DFT results

formula; symmetry; system; method; remark; formation energy [eV atom⁻¹]; experiment
Ti₃IrPd₂Ge₂Si; Amm2; -; PBEsol; -; -0.8; -
Bi₂YS₄Cl; C2/m; -; LAK; doubtful: it includes the strain energy of another functional's geometry; -1.2; -
Ca2N2S; C2/c; -; HSE06; doubtful: it includes the strain energy of another functional's geometry; -1.1; -
Ag₁₂Al₅In; P-62m; -; MACE-MPA-0 (machine-learned potential); -; -0.1; -
Sc₃Te₄; I-43d; -; r²SCAN; -; -1.2; -
Hf₂WS₂Se₄; P3m1; -; SOGGA11; doubtful: it includes the strain energy of another functional's geometry; -1.0; -
YScTl₂Se₄; P1; -; r²SCAN; -; -1.5; -
Hf₄CdGaN₂; P-6m2; -; r²SCAN; -; -1.2; -
Y5NiSe4; I4/m; -; r²SCAN; -; -1.7; -
In₆AlAs₆Bi; R3m; -; PBEsol; -; -0.1; -
CaTiIrAl; P4₂22; -; optB88-vdW; doubtful: it includes the strain energy of another functional's geometry; -0.4; -
Mg3GaSn4; Pmmm; -; r²SCAN; -; 0.0; -
W₂Mo₂Se₃Te₅; P3m1; -; LDA; doubtful: it includes the strain energy of another functional's geometry; -0.3; -
Ba₃ZnTaNbO₉; P3m1; -; r²SCAN; -; -3.1; -
Sr2Pt3LiAs4; P-4m2; -; r²SCAN; -; -0.9; -
RuNiAg₂Al₆; Amm2; -; PET-OMat-S (machine-learned potential); -; -0.2; -
CO; F-43m; -; r2SCAN+rVV10; -; 2.4; -
Au₄AgAl; C2/m; -; r²SCAN; -; -0.2; -
FePt₃Ni₂; P1; ordered, space group P1; r2SCAN-L; doubtful: it includes the strain energy of another functional's geometry; -0.1; -
YC₁₂; Fm-3m; -; PET-MAD-S 1.6 (machine-learned potential); -; 1.8; -
Ti9Zn3CN2; P-3m1; -; PBEsol; -; -0.8; -
C₁₄H₄S₁₂; P2₁; -; r2SCAN+D3(BJ); -; 0.2; -
Li2CaNb2O7; I4/mmm; -; LDA; doubtful: it includes the strain energy of another functional's geometry; -3.0; -
Mg2Pb2Zn3S7; Cm; -; MS1; doubtful: it includes the strain energy of another functional's geometry; -0.8; -
Tl₂ZnS₂; Ibam; -; PET-OMAD-S (machine-learned potential); -; -0.4; -
Cd₂Zn₄SeTe₅; P3m1; -; HSE06; -; -0.6; -
Rb₄OsO₄; C2/m; -; HSE06; -; -1.2; -
PbO; F-43m; -; SevenNet-0 (machine-learned potential); doubtful: it includes the strain energy of another functional's geometry; -0.9; PbO (α, tetragonal, P4/nmm): formation enthalpy = -219 kJ/mol
CuNb₂Sb₃; P-4m2; -; MACE-MPA-0 (machine-learned potential); -; -0.2; -
BaSr₃Hf₄O₁₂; Amm2; -; optB86b-vdW; doubtful: it includes the strain energy of another functional's geometry; -3.7; -
VNi₅; C2/m; -; RPA@r2SCAN; -; -0.1; -
ordered WTe₀.₂₅S₁.₇₅; R3m; -; rev-vdW-DF2; -; -0.8; -